First-principles data

Compound & Symmetry & System & lab value & Theory & Result \\
\hline
SrAg2ZrF8 & I4/mmm & - & - & r2SCAN meta-GGA & volume per atom 14 Å^3/atom \\
InPt2Li & P4/mmm, No. 123 & - & - & GGA-PBEsol & electrical resistivity at 300 K 5 μΩ cm \\
TlSe-type thallium indium sulfide & - & - & - & r2SCAN+rVV10 & magnetic moment 0.0 Bohr magnetons per atom \\
Ga3InLu2O9 & P63cm, No. 185 & start: r²SCAN & - & G₀W₀@r2SCAN & lowest direct Eg^QP (G0W0 from r2SCAN) 4.73 eV; smallest vertical gap minus band gap by single-shot GW on r2SCAN orbitals 0.00 eV \\
Cd2RbAs2H & I4mm, No. 107 & start: r²SCAN & - & GW (G₀W₀@r2SCAN) & calculated band gap 1.2 eV \\
Li2KAs & Fm-3m, No. 225 & gap: HSE06, wavelength: 589, thickness: 500 & - & PBE with independent particles and HSE06's gap & ε∞ (IPA) 7.06 \\
Na2NO4H & P1, No. 1 & - & - & r2SCAN+rVV10 & density ρ 2.09 g/cc; E_coh per atom 3.78 eV per atom \\
La2H3 & R-3m, No. 166 & - & - & r2SCAN+rVV10 & formation energy from the elements -0.5 eV per atom \\
Be3Re & Pm-3m, No. 221 & - & - & r2SCAN meta-GGA & volume per atom 10 Å^3/atom \\
SnCoSc & P63/mmc, No. 194 & - & - & r2SCAN meta-GGA & magnetic moment 0.0 Bohr magnetons per atom \\
Pd5RbP3 & Cmcm, No. 63 & - & - & a learned potential, at 300 K with vibrations, on a structure that the potential relaxed and DFT didn't & V(300 K) from an ML potential including phonons 17.37 Å^3/atom \\
SrLiBr3 & R3c, No. 161 & - & - & r2SCAN meta-GGA & hydrostatic piezoelectric coefficient dh 30.9 pC/N; minimum principal piezoelectric strain coefficient for a field along the polar axis 0.7 pC/N; max. piezoelectric shear coefficient d_shear 22.0 pC/N; k²_max (thickness-shear mode) 4.2 % \\
PtBeSe2 & P42/mmc, No. 131 & - & - & r2SCAN meta-GGA & density ρ 7.75 g/cc; E_compound − E_competing phases 58 meV atom⁻¹; E_coh per atom 4.25 eV per atom \\
ScBe2P2 & P-3m1 & - & - & the learned potential PET-MAD, at its own relaxed structure and not DFT's & MLIP-relaxed volume 14.07 Å^3/atom; ML-potential energy of formation for structures optimised with the same potential -0.838 eV per atom; MLIP energy above competing phases (MLIP-relaxed structures) 32 meV atom⁻¹ \\
ordered TaPtGa0.5Al0.5 & P-4m2, No. 115 & - & - & r2SCAN meta-GGA & formation energy from the elements -0.7 eV per atom \\
zirconium pentatelluride & Cmcm, No. 63 & - & density 6.102 g/cm³ (X-ray lattice constants) & optB86b-vdW & density ρ 6.03 g/cc; E_compound − E_competing phases -10 meV atom⁻¹; DOS at EF 0.05 per eV per atom \\